First-principles data

Si4O5N2 on (001)-oriented Si, O vacancy with added H (charge +1; 0.1 Å into the Si from the interface; nearest its centre are Si at 0.9 Å, H at 1.0 Å and Si at 2.1 Å) in a stack by PBEsol on HSE06 geometries (remark: atoms' shifts narrowly missed their lab check; one small model of the interface) → initial-state O 1s binding-energy shift caused by the defect (one atom 4.0 Å from the defect's centre) 0.42 eV, initial-state Si 2p binding-energy shift caused by the defect (one atom 4.2 Å from the defect's centre, the lower in value of 2 sorts there) 0.43 eV, initial-state Si 2p binding-energy shift caused by the defect (one atom 4.2 Å from the defect's centre, the higher in value of 2 sorts there) 0.50 eV, initial-state Si 2p binding-energy shift caused by the defect (mean over 2 atoms 4.4 Å from the defect's centre) 0.43 eV, initial-state O 1s binding-energy shift caused by the defect (one atom 4.5 Å from the defect's centre) 0.25 eV
a-HfO2 on monolayer MoS2, O atom (bonded to 3 Hf at 2.01 to 2.15 Å; 2.4 Å from the defect's centre; 6.5 Å into the amorphous HfO2 from the other interface) at an O vacancy (charge +2; 5.1 Å into the amorphous HfO2 from the interface) in a stack by PBEsol ΔSCF on HSE06+D3(BJ) geometries (remark: atoms' shifts narrowly missed their lab check; one small model of the interface; includes a wider rearrangement of the stack) → core-level O 1s binding-energy shift (relative to the mean line inside the amorphous HfO2 without the defect) 0.83 eV, initial-state part of the O 1s shift (relative to the mean line inside the amorphous HfO2 without the defect) 0.77 eV, final-state (screening) part of the O 1s shift (relative to the mean line inside the amorphous HfO2 without the defect) 0.06 eV
amorphous gallium-zinc oxide (1:1 Ga:Zn), Ga atom (bonded to 4 O; 3.54 Å from the defect) at an O vacancy (charge 0; the missing O was bonded to 2 Ga and 1 Zn; nearest metals Ga at 1.4 Å, Zn at 1.9 Å, Ga at 2.0 Å, Ga at 3.3 Å and Ga at 3.4 Å) by HSE06 on r2SCAN geometries (remark: such values missed their lab check; a learned potential made the glass) → quadrupole coupling C_Q of ⁷¹Ga -10.2 MHz
amorphous In-Ga oxide (In:Ga = 1:1), O atom (bonded to 2 In and 1 Ga; 2.66 Å from the defect) at an O vacancy (charge 0; the missing O was bonded to 1 In and 2 Ga; nearest metals Ga at 1.5 Å, Ga at 1.7 Å, In at 2.3 Å, In at 3.5 Å and In at 3.6 Å) by HSE06 on r2SCAN geometries (remark: such values missed their lab check; a learned potential made the glass) → quadrupole coupling C_Q of ¹⁷O 6.26 MHz
a-InGaZnO (In:Ga:Zn = 3:2:1), Zn atom (neighbours O at 1.90, 2.05 and 2.08 Å; H at 1.66 Å; nearest metal Zn at 2.81 Å; 1.66 Å from the defect) at an O vacancy holding one H (charge -1; as H on metal; the missing O was bonded to 1 In, 1 Ga and 1 Zn; nearest metals In at 1.9 Å, Ga at 2.0 Å, Zn at 2.4 Å, In at 2.5 Å and Ga at 3.0 Å) by r2SCAN (remark: such values missed their lab check; a learned potential made the glass; it may ionize in a larger cell; metals trap two of the electrons, and in HSE06 such forms are almost never as stable as charge +1; includes a lasting rearrangement of the glass) → quadrupole coupling C_Q of ⁶⁷Zn 29.5 MHz, field-gradient asymmetry η 0.46
hydroxylated monoclinic HfO2(-111), with 2.3 terminal OH and 2.3 bridging OH per nm², Si atom (bonded to F and 3 C) of intact adsorbed SiMe3F, coverage 0.76 per nm² by HSE06 ΔSCF on r2SCAN+rVV10 geometries (remark: not checked against measurements; at best metastable, as a reacted form is lower) → core-level Si 2p3/2 binding-energy shift (relative to Si bonded to F and 3 C in gaseous SiMe3F) 0.06 eV
wurtzite AlN, yttrium atom occupying an aluminum lattice site, charge +1, spin 1/2, about Cs symmetry, nucleus: Al with 4 N at 1.87 to 1.90 Å, 4.53 Å from the atom with the most spin, mean of 2 alike by PBEsol on HSE06 geometries (remark: the isotropic part lacks core polarization) → isotropic ²⁷Al hyperfine coupling a -0.49 MHz, axial ²⁷Al hyperfine coupling b (A∥ = a + 2b) 1.66 MHz
MoF6* + H* → MoF5* + HF* step on the (110) facet of tetragonal-phase MoSi2 with Mo/Si termination by harmonic transition-state theory on r2SCAN+rVV10//rev-vdW-DF2 (remark: the same calculation in rev-vdW-DF2 missed its lab check on barriers; the saddle is only one stage's, and another may be higher; a lower path, on which other bonds change too, may exist; DFT didn't follow the whole path; the saddle is mainly another motion than the bond's breaking) → log10 of the forward rate constant in s⁻¹ (200 °C, per site at unit coverages) -2.1, log10 of the forward rate constant in s⁻¹ (300 °C, per site at unit coverages) 0.7, log10 of the forward rate constant in s⁻¹ (400 °C, per site at unit coverages) 2.7, log10 of the backward rate constant in s⁻¹ (300 °C, per site at unit coverages) -3.8
wurtzite GaN (P63mc), B on Ga's site next to Be on Ga's site, charge 0, Cs symmetry, local vibrational mode: the 2nd highest of 11, shared by the defect's Be and B by r2SCAN → harmonic wavenumber 791 cm-1, harmonic wavenumber (¹⁰B in place of ¹¹B at the defect's B) 796 cm-1
ligand exchange [Zn(H2O)6]²⁺ + C7H4O3²⁻ ⇄ [Zn(C7H4O3)(H2O)4]⁰ + 2 H2O in aqueous medium, ligand, in any protonation state: salicylate by ωB97M-V/C-PCM//B3LYP-D4 with no outer waters (remark: the same calculation in ωB97M-V/SMD missed its lab check) → log10 of the binding constant at 25 °C 24.9
hexagonal Ta2AlC (#194), interstitial nitrogen, P_NH3 = P_H2 = 1 bar, solid solution only, compounds not considered by PBEsol on rescaled r2SCAN geometries (remark: not checked against measurements; beyond the dilute limit, so only a formal value) → log10 of the solubility in N atoms per host atom (100 °C) 9.3, log10 of the solubility in N atoms per host atom (400 °C) 5.4, log10 of the solubility in N atoms per host atom (800 °C) 3.8
γ-InSe (R3m) with Si on 2% of the In sites (3.4×10²⁰ cm⁻³), bulk layered crystal, periodic array of neutral dopants, site beside 3 Se and 1 In (in its layer's lower half, along z), at the undoped r2SCAN+rVV10 lattice, a competing form, moved to the site beside 3 Se and 1 In (in its layer's upper half, along z), site symmetry 3m by r2SCAN+rVV10 (remark: not checked against measurements) → energy relative to the preferred form with site symmetry 3m 0.01 eV, mean nearest-neighbor distance of Si 2.420 Å, shortest nearest-neighbor distance of Si 2.341 Å, longest nearest-neighbor distance of Si 2.658 Å, displacement of Si from the lattice site 0.04 Å